DFT results

[r2SCAN] O diffusion along the Σ13 (431)[-111] symmetric tilt grain boundary in bcc Mo (remark: this method missed its lab check; the saddle lies below the minimum in this method, so it's no true barrier): minimum activation energy over directions, referenced to bulk diffusion = 0.85 eV, segregation-corrected activation energy difference, Qgb + E_seg − Q_bulk (easiest direction) = -1.44 eV
[RPBE] Pd diffusion along the Σ9 (221)[1-10] symmetric tilt grain boundary in fcc Au (remark: the same calculation in r2SCAN missed its lab check; may depend on the cell's width): minimum activation energy over directions, referenced to bulk diffusion = -0.21 eV, segregation-corrected activation energy difference, Qgb + E_seg − Q_bulk (easiest direction) = -0.18 eV
[RPBE] Ta diffusion along the Σ9 (221)[1-10] symmetric tilt grain boundary in fcc Cu (remark: the same calculation in r2SCAN missed its lab check; may depend on the cell's width): minimum activation energy over directions, referenced to bulk diffusion = -0.65 eV, segregation-corrected activation energy difference, Qgb + E_seg − Q_bulk (easiest direction) = -0.83 eV